{"compound": "Ti4SnC2Se(11-20) surface", "space_group": "P-6m2", "system": "6.4-Å-thick slab", "method": "r²SCAN", "nearest-neighbor distance averaged over all atoms [angstrom]": 2.214, "z_max − z_min of the slab's atomic positions [angstrom]": 6.083, "separation of the closest pair of atoms [angstrom]": 2.017}
{"compound": "Pt2CuZn", "space_group": "R-3m", "system": "(11-20) surface, 4.1 Å film", "method": "r²SCAN", "nearest-neighbor distance averaged over all atoms [angstrom]": 2.563, "z_max − z_min of the slab's atomic positions [angstrom]": 3.012, "separation of the closest pair of atoms [angstrom]": 2.449}
{"compound": "Ti2Fe", "space_group": "I4/mmm", "system": "(110) surface, 6.3 Å film", "method": "r²SCAN", "nearest-neighbor distance averaged over all atoms [angstrom]": 2.457, "z_max − z_min of the slab's atomic positions [angstrom]": 4.170, "separation of the closest pair of atoms [angstrom]": 2.419}
{"compound": "AuIn(10-10) surface", "space_group": "P63/mmc", "system": "7.4-Å-thick slab", "method": "r²SCAN", "nearest-neighbor distance averaged over all atoms [angstrom]": 2.785, "z_max − z_min of the slab's atomic positions [angstrom]": 5.713, "separation of the closest pair of atoms [angstrom]": 2.784}
{"compound": "δ-Mn2GeO4(010) surface", "system": "4.6-Å-thick slab", "method": "HSE", "remark": "not the ground state", "nearest-neighbor distance averaged over all atoms [angstrom]": 1.917, "z_max − z_min of the slab's atomic positions [angstrom]": 3.148, "separation of the closest pair of atoms [angstrom]": 1.853}
{"compound": "KLiS(100) surface", "space_group": "P4/nmm", "system": "12.8-Å-thick slab", "method": "HSE", "nearest-neighbor distance averaged over all atoms [angstrom]": 2.652, "z_max − z_min of the slab's atomic positions [angstrom]": 10.94, "separation of the closest pair of atoms [angstrom]": 2.349}
{"compound": "MgCuP(001) surface", "space_group": "P4/nmm", "system": "12.2-Å-thick slab", "method": "HSE", "nearest-neighbor distance averaged over all atoms [angstrom]": 2.528, "z_max − z_min of the slab's atomic positions [angstrom]": 10.05, "separation of the closest pair of atoms [angstrom]": 2.438}
{"compound": "LaCoAs2(101) surface", "space_group": "P4/nmm", "system": "10.9-Å-thick slab", "method": "GGA-PBEsol", "nearest-neighbor distance averaged over all atoms [angstrom]": 2.520, "z_max − z_min of the slab's atomic positions [angstrom]": 9.868, "separation of the closest pair of atoms [angstrom]": 2.216}
{"compound": "SrSbO2Cl(010) surface", "space_group": "P21/m", "system": "6.2-Å-thick slab", "method": "HSE", "nearest-neighbor distance averaged over all atoms [angstrom]": 2.229, "z_max − z_min of the slab's atomic positions [angstrom]": 4.509, "separation of the closest pair of atoms [angstrom]": 1.911}
{"compound": "Ru4FeAl5(110) surface", "space_group": "P4/mmm", "system": "8.4-Å-thick slab", "method": "GGA-PBEsol", "nearest-neighbor distance averaged over all atoms [angstrom]": 2.511, "z_max − z_min of the slab's atomic positions [angstrom]": 6.527, "separation of the closest pair of atoms [angstrom]": 2.432}
{"compound": "LaPdAuAg(11-20) surface", "space_group": "R3m", "system": "4.6-Å-thick slab", "method": "r²SCAN", "nearest-neighbor distance averaged over all atoms [angstrom]": 2.799, "z_max − z_min of the slab's atomic positions [angstrom]": 2.690, "separation of the closest pair of atoms [angstrom]": 2.727}
{"compound": "Ag2Al", "space_group": "C2/m", "system": "(100) surface, 9.9 Å film", "method": "r²SCAN", "nearest-neighbor distance averaged over all atoms [angstrom]": 2.699, "z_max − z_min of the slab's atomic positions [angstrom]": 8.793, "separation of the closest pair of atoms [angstrom]": 2.643}
{"compound": "DyCd2(11-20) surface", "space_group": "P6/mmm", "system": "4.9-Å-thick slab", "method": "GGA-PBEsol", "nearest-neighbor distance averaged over all atoms [angstrom]": 3.045, "z_max − z_min of the slab's atomic positions [angstrom]": 2.837, "separation of the closest pair of atoms [angstrom]": 2.981}
{"compound": "NbWMo(110) surface", "space_group": "C2/m", "system": "7.8-Å-thick slab", "method": "r²SCAN", "nearest-neighbor distance averaged over all atoms [angstrom]": 2.618, "z_max − z_min of the slab's atomic positions [angstrom]": 6.369, "separation of the closest pair of atoms [angstrom]": 2.539}
{"compound": "KEuPdO3", "space_group": "C2/m", "system": "(100) surface, 18.9 Å film", "method": "GGA-PBEsol", "nearest-neighbor distance averaged over all atoms [angstrom]": 2.157, "z_max − z_min of the slab's atomic positions [angstrom]": 16.68, "separation of the closest pair of atoms [angstrom]": 1.959}
{"compound": "Sr2HgAsSb(010) surface", "space_group": "Cmc21", "system": "16.7-Å-thick slab", "method": "HSE", "nearest-neighbor distance averaged over all atoms [angstrom]": 2.907, "z_max − z_min of the slab's atomic positions [angstrom]": 15.07, "separation of the closest pair of atoms [angstrom]": 2.678}